compound & space group & system & theory & remark & result \\
\hline
interstitial H at the coincidence interface of CoAl(110) with Si-terminated 3C-SiC(111) & - & one solute atom per 0.90 nm², matched at 8:11 surface cells, rotated by 12.4°, SiC strained by 3.1% and -3.3% & r²SCAN & not checked against measurements; an idealized interface, with no sites tried inside the SiC; the host has moments that may be an artifact; may not be fully relaxed; the interface was relaxed in a higher electronic state & free-surface segregation energy from an interstitial site in bulk CoAl (negative if bound), solute on the CoAl fracture surface -1.58 eV \\
Rh & Fm-3m & in hydrostatic tension & r²SCAN & run without spin, though a magnetic state lies lower at the highest stress & deformation energy at mean linear strain εm = 0.8% 6.6 meV per atom; deformation energy at mean linear strain εm = 2% 39.7 meV per atom; deformation energy at mean linear strain εm = 4% 146.9 meV per atom; deformation energy at mean linear strain εm = 6% 305.5 meV per atom; deformation energy at mean linear strain εm = 8% 502.4 meV per atom \\
N in place of O at the head-to-tail 90° domain wall on (011) in polar orthorhombic (Pca21) Hf0.5Zr0.5O2 & - & a twin that exchanges b and c, by the operation (a,c,b), cations ordered in planes that alternate along a, charge -1, defect at (0.25, 0.75, 0.75) of the non-polar parent's cell, 3-fold O site, one defect per 75 Å² of wall, wall moving with oxygen staying in its cation tetrahedron & HSE06 on r²SCAN+rVV10 geometries & not checked against measurements & barrier to domain-wall motion in the defect-free reference, same wall area 0.041 eV \\
ion-pair dissociation of gaseous SO into S⁺ and O⁻ by electron impact & - & - & r²SCAN-D4//ωB97X-D3(BJ) & not checked against measurements & minimum energy thermochemically required for the reaction at 0 K 14.53 eV \\
clean Ru(0001) & - & reaction MoO2Cl2 → MoO2Cl* + Cl* at a full inhibitor layer of acetylacetone (enol) (bound by Hacac → C5H7O2* + ½ H2; 2.5 per nm²), 1.57 nm² periodic slab, gas held at 10 Pa & transition-state theory on optB88-vdW//r²SCAN+rVV10 & not checked against measurements; from a constrained structure, not a true saddle; other bonds change too; the product can fall back, so it assumes a further step that takes 1 s; the top may be a constrained point on the way into the layer; with estimated vibrations & log10(r_net / s⁻¹) per site at 250 °C, competing reactions neglected -5.8; log10(r_net / s⁻¹) per site at 400 °C, competing reactions neglected -7.5; log10(r_net / s⁻¹) per site at 550 °C, competing reactions neglected -8.6 \\
elementary step NH2NH* + * → NH2N* + H* on Cu(111) & - & - & r²SCAN+rVV10//rev-vdW-DF2 & not checked against measurements & reaction energy for separately adsorbed reactants and products 0.63 eV \\
SiH2(OH) + H channel of gas-phase SiH3(OH) dissociation & - & - & PBE0-D3(BJ)//ωB97X-D3(BJ) & not checked against measurements & D_0 3.72 eV \\
InP (indium monophosphide) & F-43m, no. 216 & anti-phase boundary on the (110) plane, laterally shifted from the ideal geometry, 3% out-of-plane compression, constant-stress work term included & HSE06 on r²SCAN geometries & not checked against measurements & fault energy per unit area 471 mJ/m² \\
4H-SiC & P63mc & interstitial B, 4H polytype, charge +2, spin 1/2, about C3v symmetry, nucleus: C with 4 Si at 1.87 to 1.90 Å, 4.49 Å from the atom with the most spin, mean of 3 alike & r²SCAN on HSE06 geometries & in a test radical the isotropic part was over 25% off the all-electron value & carbon-13 contact hyperfine coupling 11.4 MHz; dipolar part of the ¹³C hyperfine interaction, (A∥ − A_iso)/2 1.06 MHz \\
wurtzite-structure GaN with 16.7% of its cation sites occupied by Y & - & (0001) film, equibiaxial strain +3%, one SQS realization, cell contents Ga40Y8N48 & r²SCAN+rVV10 & not checked against measurements & c-axis longitudinal speed of sound under open-circuit conditions 6.97 km s⁻¹ \\
amorphous In-Ga-Zn oxide (In:Ga:Zn = 3:1:1) & - & Zn atom (neighbours O at 1.88, 1.95 and 1.97 Å; H at 1.68 Å; nearest metal Zn at 2.88 Å; 1.68 Å from the defect) at an O vacancy holding one H (charge -1; as H on metal; the missing O was bonded to 3 In; nearest metals In at 1.8 Å, In at 2.0 Å, In at 2.5 Å, Zn at 2.6 Å and In at 3.6 Å) & r²SCAN & not checked against measurements; a learned potential made the glass; metals trap two of the electrons, and in HSE06 such forms are almost never as stable as charge +1; without the cell's charged background, about 0.2 eV higher per unit of positive charge; with the core hole its sign may differ & Zn 1s binding energy shift without final-state effects, relative to the Zn average in the defect-free film 0.02 eV; Zn 1s binding energy shift without final-state effects, relative to the same atom in the absence of the defect 0.20 eV \\
wurtzite-structure AlN containing 4.17 at.% magnesium and 2.08 at.% vanadium relative to total cations & - & fully relaxed Al45Mg2VN48 supercell, one special quasi-random structure & r²SCAN+rVV10 & - & ε11^S (static, ⊥ c) 8.16; ε∥(0) for E ∥ c at fixed strain 9.79 \\
Si-N cleavage reaction in the SiN_x wet etch by aqueous HF (model cluster Si(NH2)F2-NH2) & - & 3 additional explicit water molecules, 1 M etchant, associative mechanism & ωB97M-V/SMD//B3LYP-D4 & this method missed its lab check & G_rel of the reactant complex (RC) at 25 °C, with the infinitely separated reactants set to zero 28.8 kJ/mol; activation free energy ΔG‡ from the isolated reactants to TS1 at 25 °C (H transfer with formation of the Si-O bond) 38.2 kJ/mol; G(first intermediate, adduct) − G(separated reactants) at 25 °C 13.0 kJ/mol; Gibbs energy ΔG at 25 °C of transition state 2 (2 hydrogen transfers) referenced to infinitely separated reactants 22.4 kJ/mol; Gibbs energy ΔG of the 2nd intermediate (addition complex) relative to the infinitely separated reactants at 25 °C -23.8 kJ/mol; Gibbs free energy change at 25 °C from the separated reactants to the third transition state (2 H transfers) -11.8 kJ/mol \\
loss of OH from SiCl2(OH) to give SiCl2 in the gas phase & - & - & CCSD(T)//ωB97X-D3(BJ) & not checked against measurements & D_0 3.54 eV \\
TiN(111) capped by 1 ML O in the next-layer N positions, with one in three O bearing H & - & MoO2Br2 adsorbed, 0.93 nm² periodic slab, gas held at 10 Pa & transition-state theory on r²SCAN+rVV10 & not checked against measurements; crowded by its periodic images; the adsorbed molecule is an ion & log10 of the equilibrium site occupancy (fraction of sites) by the intact molecule at 250 °C, neglecting reactions -1.4 \\
the gas-phase dissociative electron attachment e⁻ + CoBr(CO) → Co(CO)⁻ + Br & - & - & ωB97M-V//ωB97X-D3(BJ) & not checked against measurements; unsure, as CCSD(T) disagrees; spin-contaminated & minimum energy thermochemically required for the reaction at 0 K 3.48 eV \\